Relaxed structures from a DFT study of C on O's site next to Zr on Al's site in Al2O3 (R-3c)

They can include metastable forms and reference structures, such as a clean host or a free molecule. Learned potentials proposed many of the starting structures, and made any amorphous part.

A periodic cell (Al75CO113Zr, charge +1), relaxed in HSE06:
190
Lattice="4.7529 10.9763 -4.3267 7.1293 -9.6043 -4.3267 -11.8822 -1.372 -4.3267" pbc="T T T"
O -0.71 -1.476 -11.857
O 1.645 0.116 -11.892
O -0.919 1.373 -11.89
Al 0.002 0.007 -11.041
Al 0.002 -2.736 -10.553
Al -2.375 1.365 -10.568
Al 2.365 1.36 -10.577
O -3.833 -4.114 -9.755
O 5.484 -1.247 -9.75
O 0.91 4.097 -9.76
O -1.69 5.35 -9.762
O -1.658 -5.376 -9.739
O 0.918 -4.115 -9.723
O -1.655 -2.858 -9.728
O 3.108 -2.861 -9.732
O -4.019 -1.269 -9.735
O 0.733 -1.259 -9.719
O -1.453 0.003 -9.723
O 3.292 -0.002 -9.73
O -4.025 1.252 -9.727
O 0.724 1.258 -9.73
O 5.471 1.266 -9.725
O -1.658 2.849 -9.735
O 3.103 2.812 -9.727
O -3.845 4.103 -9.741
Al -4.764 -5.483 -8.927
Al -0.005 -5.492 -8.898
Al -2.372 -1.37 -8.9
Al 2.378 -1.374 -8.891
Al 7.134 -1.287 -8.921
Al -4.749 2.733 -8.89
Al -0.014 2.738 -8.898
Al 4.766 2.738 -8.89
Al -2.417 6.829 -8.91
Al -4.762 -8.243 -8.414
Al -2.384 -4.119 -8.419
Al 2.376 -4.114 -8.416
Al -4.757 0.001 -8.417
Al 0.004 0.006 -8.407
Al 4.746 0.005 -8.41
Al 9.537 0.018 -8.373
Al 2.399 4.012 -8.415
Al -2.388 4.108 -8.42
Al -4.75 8.247 -8.406
O -0.938 -9.594 -7.572
O -3.114 -8.347 -7.58
O -5.508 -6.762 -7.598
O -0.728 -6.751 -7.588
O -3.307 -5.497 -7.58
O 1.453 -5.482 -7.572
O -5.513 -4.241 -7.636
O 4.038 -4.23 -7.597
O 1.658 -2.632 -7.569
O 6.445 -2.643 -7.648
O -5.679 -1.371 -7.579
O -0.923 -1.362 -7.58
O 3.84 -1.376 -7.58
O 8.59 -1.379 -7.601
O -3.112 -0.109 -7.565
O 1.652 -0.117 -7.564
O 6.399 -0.116 -7.567
O -5.483 1.481 -7.572
O -0.733 1.487 -7.569
O 4.024 1.476 -7.559
O -3.301 2.741 -7.572
O 1.444 2.709 -7.562
O 6.218 2.734 -7.573
O -5.48 3.995 -7.559
O -0.731 4.005 -7.576
O 4.05 3.98 -7.567
O 8.774 3.995 -7.575
O -3.132 5.579 -7.572
O -1.02 6.813 -7.619
O -5.664 6.867 -7.556
O -3.122 8.127 -7.564
O -0.744 -4.22 -7.546
O -3.111 -2.643 -7.55
O 8.794 1.49 -7.542
O 1.678 5.416 -7.541
O -7.841 5.596 -7.549
C 1.362 7.953 -7.231
Al -4.805 -2.762 -6.771
Al 4.765 -2.748 -6.759
Al 0.014 5.501 -6.785
Al -7.162 -6.878 -6.738
Al -2.378 -6.883 -6.748
Al 2.378 -6.856 -6.735
Al 0.022 -2.719 -6.739
Al 9.512 -2.737 -6.734
Al -7.128 1.377 -6.73
Al -2.374 1.39 -6.73
Al 2.373 1.358 -6.719
Al 7.136 1.373 -6.728
Al 4.832 5.43 -6.719
Al -4.759 5.483 -6.726
Al -2.413 9.622 -6.718
Al -4.824 -5.562 -6.318
Al 0.026 -5.5 -6.266
Al 4.743 -5.507 -6.251
Al 7.139 -1.367 -6.266
Al -7.151 -1.348 -6.259
Al -2.39 -1.314 -6.279
Al -4.757 2.74 -6.25
Al 0.002 2.761 -6.252
Al -2.386 6.866 -6.261
Al 2.359 -9.575 -6.244
Al 2.395 -1.368 -6.249
Al -9.503 2.736 -6.243
Al 4.753 2.722 -6.247
Al 2.65 6.892 -6.189
Al 7.137 6.863 -6.248
O 0.832 7.152 -5.904
O -4.24 -4.05 -5.518
O 5.485 -4.01 -5.458
O 3.108 -8.105 -5.409
O 0.93 -6.864 -5.41
O 5.672 -6.869 -5.404
O -1.603 -5.716 -5.419
O 3.104 -5.597 -5.421
O 7.854 -5.596 -5.424
O -8.787 -4.003 -5.411
O 0.722 -3.995 -5.404
O 3.303 -2.753 -5.422
O -6.275 -2.723 -5.415
O -1.384 -2.607 -5.412
O -8.784 -1.474 -5.411
O -4.019 -1.528 -5.376
O 0.765 -1.462 -5.394
O 5.483 -1.49 -5.444
O -6.397 0.119 -5.416
O -1.651 0.134 -5.408
O 3.107 0.117 -5.408
O -8.587 1.37 -5.411
O -3.831 1.372 -5.41
O 0.917 1.391 -5.396
O 5.678 1.363 -5.408
O -6.404 2.635 -5.412
O 3.1 2.638 -5.405
O -1.645 2.653 -5.411
O -4.027 4.227 -5.411
O 5.491 4.208 -5.404
O 0.725 4.308 -5.385
O -1.391 5.528 -5.399
O 3.339 5.471 -5.381
O 5.508 6.737 -5.38
O 3.182 8.376 -5.321
O 0.921 9.718 -5.323
Al 4.752 -8.233 -4.557
Zr -2.502 -4.062 -4.577
Al 2.386 -4.125 -4.573
Al -9.509 0.004 -4.564
Al -4.752 0.009 -4.559
Al -0.003 0.014 -4.562
Al 4.754 -0.007 -4.577
Al -2.394 4.116 -4.581
Al 2.383 4.117 -4.561
Al 4.808 8.241 -4.521
Al 2.385 -6.874 -4.097
Al -4.949 -2.696 -4.071
Al 0.077 -2.703 -4.066
Al 4.733 -2.748 -4.117
Al -7.13 1.369 -4.09
Al -2.381 1.374 -4.081
Al 2.374 1.376 -4.082
Al 4.771 5.488 -4.062
Al -0.058 5.381 -3.996
O 1.678 -5.388 -3.25
O 3.832 -4.123 -3.262
O 4.023 -1.255 -3.264
O -3.113 2.857 -3.253
O 1.632 5.416 -3.291
O -0.785 -4.118 -3.187
O 1.683 -2.851 -3.238
O -0.739 -1.268 -3.226
O -5.554 -1.199 -3.247
O -3.312 0.012 -3.239
O 1.452 0.004 -3.238
O -5.485 1.279 -3.246
O -0.734 1.252 -3.242
O 4.023 1.267 -3.247
O 1.64 2.87 -3.246
O -0.947 4.062 -3.228
O 3.822 4.122 -3.237
Al 2.388 -1.361 -2.397
Al 0.001 2.711 -2.385
Al -2.409 -1.342 -2.336
Al 0.002 -0.014 -1.915
O 0.937 -1.367 -1.069
O -1.635 -0.101 -1.062
O 0.727 1.482 -1.082

A periodic cell (Al75CO113Zr, net moment 1 μB), relaxed in HSE06:
190
Lattice="4.7529 10.9763 -4.3267 7.1293 -9.6043 -4.3267 -11.8822 -1.372 -4.3267" pbc="T T T"
O -0.724 -1.472 -11.9
O 1.653 0.112 -11.89
O -0.927 1.38 -11.886
Al 0.001 0.006 -11.06
Al 0.008 -2.738 -10.575
Al -2.371 1.373 -10.577
Al 2.378 1.37 -10.58
O 5.489 1.256 -9.757
O -1.656 -5.36 -9.714
O -3.838 -4.092 -9.704
O 0.921 -4.116 -9.733
O 3.097 -2.851 -9.736
O -1.643 -2.848 -9.732
O -4.011 -1.264 -9.74
O 0.727 -1.257 -9.736
O 5.487 -1.257 -9.74
O -1.453 0 -9.735
O 3.3 -0.007 -9.747
O -4.016 1.257 -9.738
O 0.73 1.263 -9.73
O -1.652 2.854 -9.736
O 3.103 2.856 -9.736
O -3.826 4.111 -9.735
O 0.924 4.118 -9.725
O -1.653 5.38 -9.727
Al -4.77 -5.465 -8.865
Al 0.003 -5.488 -8.89
Al -2.372 -1.371 -8.893
Al 2.376 -1.371 -8.899
Al 7.138 -1.361 -8.894
Al -4.744 2.734 -8.893
Al -0.005 2.748 -8.904
Al 4.754 2.73 -8.922
Al -2.374 6.864 -8.891
Al -4.756 -8.219 -8.391
Al -2.38 -4.113 -8.398
Al 2.37 -4.117 -8.409
Al -4.748 -0.003 -8.416
Al -0.003 -0.005 -8.421
Al 4.764 -0.018 -8.433
Al 9.513 0.006 -8.418
Al -2.385 4.117 -8.415
Al 2.382 4.115 -8.416
Al -4.751 8.238 -8.409
O -0.921 -9.603 -7.572
O -3.103 -8.342 -7.559
O -0.729 -6.745 -7.565
O 1.452 -5.487 -7.566
O -5.488 -4.226 -7.559
O -0.729 -4.227 -7.567
O 4.008 -4.221 -7.561
O -3.1 -2.631 -7.563
O 1.642 -2.637 -7.572
O 6.381 -2.608 -7.561
O -5.653 -1.385 -7.578
O -0.921 -1.372 -7.575
O 3.829 -1.379 -7.579
O 8.585 -1.356 -7.57
O -3.105 -0.117 -7.576
O 1.651 -0.127 -7.589
O 6.409 -0.112 -7.58
O -5.474 1.482 -7.573
O -0.74 1.477 -7.581
O 4.049 1.461 -7.628
O 8.787 1.484 -7.575
O -3.294 2.739 -7.572
O 1.462 2.745 -7.559
O 6.231 2.73 -7.589
O -5.437 4.019 -7.571
O -0.742 3.999 -7.591
O 4.035 4.005 -7.57
O 8.775 4.004 -7.572
O -7.847 5.626 -7.564
O -3.101 5.606 -7.571
O -5.666 6.869 -7.563
O -0.924 6.867 -7.572
O -3.102 8.125 -7.574
O -5.491 -6.744 -7.542
O -3.299 -5.476 -7.546
O -7.908 2.837 -7.517
O 1.652 5.589 -7.546
Al 2.402 1.332 -6.775
Al -7.132 -6.865 -6.724
Al -2.378 -6.857 -6.726
Al 2.373 -6.863 -6.734
Al -4.749 -2.746 -6.726
Al -0.007 -2.746 -6.731
Al 4.739 -2.739 -6.72
Al 9.508 -2.708 -6.711
Al -7.128 1.377 -6.721
Al -2.394 1.361 -6.732
Al 7.157 1.354 -6.734
Al -4.74 5.499 -6.722
Al -0.035 5.493 -6.741
Al 4.773 5.507 -6.741
Al -2.374 9.61 -6.74
Al 2.38 -9.604 -6.258
Al -7.125 -1.375 -6.254
Al -2.379 -1.377 -6.252
Al 2.366 -1.402 -6.256
Al -0.045 2.698 -6.282
Al 4.839 2.72 -6.311
Al 2.374 6.899 -6.265
Al -4.758 -5.49 -6.235
Al 0 -5.488 -6.249
Al 4.736 -5.474 -6.245
Al 7.128 -1.371 -6.245
Al -4.752 2.747 -6.246
Al -9.559 2.772 -6.16
Al -2.389 6.875 -6.249
Al 7.15 6.861 -6.249
O 0.926 1.341 -5.452
O 3.234 2.467 -5.523
O 3.106 -8.121 -5.412
O 0.92 -6.865 -5.41
O 5.653 -6.854 -5.402
O -1.648 -5.602 -5.401
O 3.097 -5.601 -5.406
O -8.77 -4.001 -5.406
O -4.025 -4.007 -5.396
O 0.727 -4.007 -5.409
O 5.47 -3.998 -5.397
O 3.292 -2.754 -5.405
O -6.205 -2.743 -5.407
O -1.46 -2.746 -5.414
O -8.781 -1.479 -5.413
O -4.024 -1.487 -5.408
O 0.717 -1.491 -5.416
O 5.482 -1.489 -5.406
O 3.115 0.045 -5.41
O -6.402 0.109 -5.41
O -1.658 0.106 -5.417
O -8.573 1.384 -5.385
O -3.84 1.365 -5.411
O 5.708 1.352 -5.426
O -6.382 2.631 -5.383
O -1.667 2.621 -5.409
O -4.026 4.231 -5.403
O 0.563 4.233 -5.445
O 5.495 4.228 -5.424
O -1.496 5.518 -5.396
O 3.388 5.613 -5.424
O 0.724 6.745 -5.405
O 5.528 6.773 -5.398
O 3.107 8.361 -5.409
O 0.922 9.606 -5.414
O 7.82 -5.571 -5.324
Al 4.751 -8.232 -4.565
Al -2.37 -4.116 -4.569
Al 2.371 -4.121 -4.564
Al -9.514 0.002 -4.569
Al -4.76 -0.005 -4.571
Al -0.018 -0.004 -4.568
Al 4.783 -0.013 -4.571
Zr 2.38 4.003 -4.581
Al -2.387 4.116 -4.563
Al 4.757 8.247 -4.564
Al 2.383 -6.862 -4.095
Al -4.752 -2.742 -4.089
Al 0.003 -2.741 -4.092
Al 4.746 -2.748 -4.079
Al 2.405 1.22 -4.096
Al -7.127 1.374 -4.08
Al -2.393 1.366 -4.089
Al -0.065 5.528 -4.06
Al 4.829 5.55 -4.076
O -0.916 -4.108 -3.262
O -5.481 -1.263 -3.253
O 1.437 -0.076 -3.252
O 4.074 1.228 -3.257
O 1.657 -5.381 -3.249
O 3.832 -4.12 -3.239
O -3.105 -2.854 -3.243
O 1.651 -2.869 -3.246
O -0.74 -1.274 -3.248
O 4.029 -1.272 -3.237
O -3.308 -0.004 -3.25
O -0.769 1.225 -3.238
O -5.481 1.257 -3.243
O -3.115 2.855 -3.248
O -0.959 4.134 -3.233
O 1.581 5.468 -3.188
C 1.694 2.743 -3.129
Al -2.377 -1.361 -2.406
Al 2.379 -1.396 -2.393
Al -0.07 2.725 -2.375
Al -0.001 -0.007 -1.921
O 0.925 -1.374 -1.075
O -1.653 -0.11 -1.08
O 0.694 1.457 -1.026

A periodic cell (Al75CO113Zr, charge -1), relaxed in HSE06:
190
Lattice="4.7529 10.9763 -4.3267 7.1293 -9.6043 -4.3267 -11.8822 -1.372 -4.3267" pbc="T T T"
O -0.724 -1.466 -11.898
O 1.657 0.109 -11.881
O -0.935 1.383 -11.876
Al 0.002 0.009 -11.059
Al 0.005 -2.737 -10.576
Al -2.372 1.373 -10.577
Al 2.379 1.369 -10.585
O 5.491 1.257 -9.756
O -1.664 -5.377 -9.72
O -3.842 -4.089 -9.699
O 0.919 -4.117 -9.733
O -1.643 -2.852 -9.731
O 3.092 -2.848 -9.737
O -4.009 -1.265 -9.74
O 0.724 -1.258 -9.733
O 5.484 -1.255 -9.74
O -1.455 -0.001 -9.733
O 3.3 -0.009 -9.745
O -4.016 1.258 -9.737
O 0.73 1.264 -9.728
O -1.654 2.854 -9.737
O 3.102 2.855 -9.736
O -3.824 4.111 -9.737
O 0.923 4.118 -9.724
O -1.654 5.383 -9.73
Al -4.767 -5.468 -8.867
Al -0.007 -5.496 -8.899
Al -2.371 -1.375 -8.893
Al 2.374 -1.37 -8.895
Al 7.138 -1.366 -8.893
Al -4.75 2.737 -8.892
Al 4.75 2.728 -8.918
Al -0.006 2.75 -8.897
Al -2.373 6.865 -8.892
Al -4.757 -8.225 -8.406
Al -2.381 -4.121 -8.408
Al 2.365 -4.118 -8.411
Al -4.75 -0.005 -8.415
Al -0.001 -0.001 -8.418
Al 4.762 -0.019 -8.432
Al 9.512 0.008 -8.417
Al -2.388 4.117 -8.418
Al 2.382 4.114 -8.412
Al -4.752 8.244 -8.408
O -0.917 -9.608 -7.563
O -3.103 -8.342 -7.556
O -0.725 -6.744 -7.556
O 1.451 -5.487 -7.565
O -5.487 -4.228 -7.558
O -0.73 -4.228 -7.571
O 3.996 -4.218 -7.559
O -3.097 -2.633 -7.564
O 1.64 -2.637 -7.572
O 6.381 -2.61 -7.565
O -5.646 -1.392 -7.579
O -0.921 -1.371 -7.575
O 3.829 -1.38 -7.577
O 8.586 -1.35 -7.567
O -3.105 -0.117 -7.575
O 1.653 -0.13 -7.589
O 6.408 -0.112 -7.579
O -5.471 1.481 -7.573
O -0.745 1.481 -7.585
O 4.048 1.456 -7.634
O 8.784 1.485 -7.575
O -3.295 2.74 -7.572
O 1.463 2.745 -7.557
O 6.231 2.729 -7.589
O -5.438 4.022 -7.576
O -0.749 4.002 -7.603
O 4.036 4.008 -7.572
O 8.772 4.005 -7.573
O -7.84 5.637 -7.559
O -3.104 5.608 -7.575
O 1.655 5.597 -7.555
O -5.663 6.874 -7.56
O -0.926 6.869 -7.577
O -3.101 8.126 -7.574
O -5.492 -6.746 -7.54
O -3.3 -5.475 -7.541
O -7.889 2.838 -7.52
Al -7.13 -6.866 -6.725
Al -2.378 -6.859 -6.727
Al 2.373 -6.861 -6.733
Al -4.745 -2.749 -6.728
Al -0.009 -2.748 -6.732
Al 4.741 -2.743 -6.723
Al 9.509 -2.724 -6.718
Al 2.401 1.325 -6.747
Al -7.136 1.384 -6.721
Al -2.393 1.363 -6.73
Al 7.155 1.352 -6.733
Al -4.744 5.498 -6.725
Al -0.035 5.496 -6.744
Al 4.764 5.517 -6.733
Al -2.373 9.61 -6.737
Al 2.381 -9.603 -6.257
Al -0.001 -5.49 -6.252
Al -7.119 -1.372 -6.254
Al -2.377 -1.376 -6.253
Al -0.042 2.704 -6.269
Al 4.837 2.722 -6.31
Al 2.378 6.901 -6.255
Al 7.153 6.862 -6.251
Al -4.757 -5.492 -6.237
Al 4.746 -5.482 -6.248
Al 2.366 -1.399 -6.248
Al 7.129 -1.374 -6.246
Al -9.57 2.714 -6.193
Al -4.752 2.748 -6.249
Al -2.393 6.876 -6.249
O 0.911 1.323 -5.476
O 3.255 2.441 -5.532
O 0.541 4.26 -5.481
O 3.105 -8.121 -5.411
O 0.921 -6.865 -5.409
O 5.657 -6.857 -5.407
O -1.647 -5.602 -5.402
O 3.099 -5.602 -5.407
O -8.766 -3.999 -5.407
O -4.024 -4.007 -5.397
O 0.728 -4.009 -5.414
O 5.468 -3.996 -5.395
O 3.291 -2.756 -5.405
O -6.202 -2.743 -5.407
O -1.461 -2.747 -5.42
O -8.779 -1.479 -5.412
O -4.021 -1.487 -5.407
O 0.714 -1.496 -5.416
O 5.48 -1.487 -5.407
O 3.102 0.04 -5.391
O -6.389 0.104 -5.406
O -1.66 0.106 -5.417
O 5.713 1.35 -5.426
O -3.838 1.366 -5.412
O -6.369 2.633 -5.378
O -1.672 2.623 -5.409
O -4.026 4.233 -5.405
O 5.499 4.23 -5.431
O -1.508 5.528 -5.398
O 3.411 5.668 -5.426
O 0.719 6.759 -5.417
O 5.547 6.784 -5.395
O 3.108 8.374 -5.409
O 0.919 9.609 -5.413
O 7.817 -5.569 -5.314
O -8.536 1.386 -5.347
Al 4.755 -8.227 -4.568
Al -2.367 -4.117 -4.566
Al 2.37 -4.122 -4.565
Al -9.517 0.012 -4.585
Al -4.755 -0.004 -4.571
Al -0.013 0.001 -4.569
Al 4.768 -0.007 -4.571
Zr 2.363 3.963 -4.597
Al -2.386 4.125 -4.561
Al 4.759 8.246 -4.565
Al 2.38 -6.861 -4.095
Al -4.749 -2.742 -4.089
Al 0.004 -2.736 -4.094
Al 4.747 -2.747 -4.082
Al -7.125 1.371 -4.077
Al -2.388 1.37 -4.087
Al -0.046 5.513 -4.062
Al 4.81 5.549 -4.084
Al 2.387 1.261 -4.017
O 1.654 -5.379 -3.25
O -0.912 -4.099 -3.274
O -5.478 -1.265 -3.25
O 3.833 -4.121 -3.24
O 1.654 -2.869 -3.249
O -3.103 -2.85 -3.245
O -0.743 -1.274 -3.25
O 4.032 -1.277 -3.233
O 1.429 -0.089 -3.246
O -3.307 -0.003 -3.25
O -0.768 1.222 -3.238
O 4.093 1.219 -3.248
O -5.479 1.257 -3.239
C 1.676 2.799 -3.181
O -3.121 2.854 -3.249
O -0.981 4.146 -3.232
O 1.582 5.496 -3.204
Al -2.375 -1.359 -2.405
Al 2.38 -1.397 -2.392
Al -0.018 2.734 -2.413
Al 0 0.001 -1.915
O 0.926 -1.376 -1.072
O -1.658 -0.107 -1.08
O 0.674 1.433 -0.983

A periodic cell (Al75CO113Zr, charge +1), relaxed in DD-r2SCAN (32.2% exact exchange):
190
Lattice="4.7188 10.8976 -4.2966 7.0782 -9.5354 -4.2966 -11.797 -1.3622 -4.2966" pbc="T T T"
O -0.705 -1.463 -11.774
O 1.633 0.116 -11.808
O -0.91 1.365 -11.806
Al 0.003 0.009 -10.963
Al 0.003 -2.715 -10.479
Al -2.358 1.357 -10.495
Al 2.348 1.351 -10.503
O -1.645 -5.336 -9.67
O -3.805 -4.084 -9.686
O 0.911 -4.084 -9.654
O -1.642 -2.835 -9.659
O 3.087 -2.838 -9.663
O -3.989 -1.26 -9.666
O 0.729 -1.249 -9.65
O 5.446 -1.238 -9.682
O -1.443 0.004 -9.655
O 3.268 -0.002 -9.662
O -3.994 1.245 -9.658
O 0.719 1.251 -9.662
O 5.433 1.258 -9.657
O -1.645 2.83 -9.667
O 3.082 2.79 -9.658
O -3.818 4.074 -9.672
O 0.904 4.071 -9.689
O -1.679 5.313 -9.693
Al -4.729 -5.442 -8.863
Al 7.085 -1.28 -8.858
Al -0.004 -5.452 -8.835
Al -2.353 -1.358 -8.836
Al 2.362 -1.363 -8.828
Al -4.714 2.715 -8.826
Al -0.014 2.72 -8.833
Al 4.733 2.719 -8.827
Al -2.401 6.781 -8.847
Al -4.726 -8.182 -8.355
Al -2.366 -4.088 -8.361
Al 2.36 -4.083 -8.357
Al -4.722 0.003 -8.358
Al 4.714 0.006 -8.351
Al 2.384 3.981 -8.355
Al -2.37 4.08 -8.361
Al 0.005 0.008 -8.349
Al 9.469 0.019 -8.314
Al -4.716 8.19 -8.347
O -5.474 -4.208 -7.583
O 6.399 -2.623 -7.594
O -1.013 6.766 -7.566
O -0.93 -9.524 -7.519
O -3.092 -8.285 -7.526
O -5.468 -6.713 -7.544
O -0.721 -6.702 -7.536
O -3.281 -5.454 -7.523
O 1.445 -5.442 -7.518
O -0.739 -4.188 -7.491
O 4.01 -4.198 -7.543
O -3.088 -2.625 -7.494
O 1.647 -2.613 -7.516
O -5.638 -1.36 -7.526
O -0.914 -1.351 -7.527
O 3.814 -1.365 -7.526
O 8.53 -1.368 -7.546
O -3.089 -0.106 -7.512
O 1.641 -0.115 -7.511
O 6.354 -0.113 -7.513
O -5.443 1.471 -7.519
O -0.727 1.477 -7.515
O 3.996 1.465 -7.505
O 8.731 1.48 -7.489
O -3.275 2.723 -7.518
O 1.435 2.689 -7.509
O 6.176 2.715 -7.519
O -5.44 3.968 -7.506
O -0.725 3.978 -7.522
O 4.022 3.953 -7.513
O 8.711 3.968 -7.521
O 1.668 5.375 -7.487
O -3.11 5.539 -7.519
O -7.785 5.557 -7.495
O -5.622 6.82 -7.502
O -3.1 8.07 -7.511
C 1.355 7.904 -7.186
Al -7.11 -6.827 -6.69
Al -2.358 -6.834 -6.7
Al 2.363 -6.807 -6.687
Al -4.772 -2.74 -6.723
Al 0.023 -2.697 -6.69
Al 4.732 -2.727 -6.71
Al 9.445 -2.716 -6.685
Al 2.357 1.349 -6.67
Al -7.076 1.368 -6.682
Al -2.356 1.382 -6.681
Al 7.086 1.364 -6.68
Al -4.724 5.445 -6.678
Al 4.797 5.393 -6.671
Al 0.014 5.464 -6.736
Al -2.395 9.554 -6.67
Al -4.791 -5.521 -6.274
Al 2.343 -9.506 -6.2
Al 0.03 -5.46 -6.223
Al 4.71 -5.466 -6.208
Al 2.379 -1.357 -6.206
Al 7.088 -1.356 -6.222
Al -7.1 -1.336 -6.216
Al -2.372 -1.302 -6.235
Al -9.434 2.718 -6.2
Al -4.722 2.722 -6.206
Al 0.003 2.743 -6.208
Al 4.721 2.704 -6.203
Al -2.369 6.817 -6.217
Al 7.086 6.815 -6.205
Al 2.627 6.843 -6.145
O 0.825 7.093 -5.852
O -4.218 -4.019 -5.476
O 3.088 -8.047 -5.37
O 0.924 -6.815 -5.372
O 5.631 -6.818 -5.366
O -1.585 -5.68 -5.382
O 3.082 -5.555 -5.382
O 7.799 -5.553 -5.385
O -8.724 -3.974 -5.373
O 0.718 -3.966 -5.365
O 5.446 -3.98 -5.419
O -6.234 -2.701 -5.378
O 3.279 -2.732 -5.384
O -1.371 -2.581 -5.373
O -8.721 -1.461 -5.372
O 5.445 -1.477 -5.405
O 0.763 -1.449 -5.355
O -6.35 0.12 -5.378
O -1.637 0.135 -5.37
O 3.086 0.117 -5.369
O -8.525 1.362 -5.373
O -3.803 1.363 -5.372
O 0.911 1.383 -5.357
O 5.638 1.354 -5.369
O -6.357 2.618 -5.374
O -1.632 2.636 -5.372
O 3.079 2.621 -5.367
O -3.997 4.198 -5.372
O 5.453 4.178 -5.366
O -1.382 5.489 -5.361
O -3.989 -1.516 -5.337
O 0.721 4.276 -5.347
O 3.316 5.433 -5.342
O 5.469 6.691 -5.341
O 3.159 8.317 -5.283
O 0.915 9.649 -5.285
Zr -2.481 -4.036 -4.554
Al 4.719 -8.172 -4.523
Al 2.369 -4.094 -4.54
Al -9.44 0.006 -4.531
Al -4.717 0.01 -4.525
Al -0.002 0.016 -4.528
Al 4.721 -0.006 -4.544
Al -2.376 4.088 -4.547
Al 2.368 4.089 -4.529
Al 4.774 8.184 -4.488
Al 2.368 -6.823 -4.068
Al 4.698 -2.727 -4.089
Al -7.077 1.36 -4.062
Al -2.363 1.366 -4.053
Al 2.358 1.368 -4.053
Al -4.918 -2.675 -4.045
Al 0.077 -2.681 -4.037
Al -0.055 5.346 -3.971
Al 4.738 5.449 -4.034
O 1.622 5.379 -3.267
O 1.665 -5.348 -3.227
O -0.78 -4.086 -3.163
O 3.805 -4.092 -3.238
O 1.671 -2.828 -3.214
O -0.733 -1.257 -3.202
O -5.515 -1.189 -3.224
O 3.994 -1.245 -3.241
O -3.286 0.014 -3.215
O 1.443 0.006 -3.215
O -0.727 1.246 -3.218
O -5.445 1.272 -3.223
O 3.994 1.261 -3.224
O -3.09 2.837 -3.229
O 1.629 2.851 -3.223
O -0.937 4.036 -3.205
O 3.797 4.094 -3.213
Al 2.372 -1.35 -2.378
Al 0.001 2.695 -2.367
Al -2.387 -1.327 -2.315
Al 0.004 -0.01 -1.901
O 0.929 -1.356 -1.061
O -1.621 -0.097 -1.053
O 0.723 1.473 -1.074
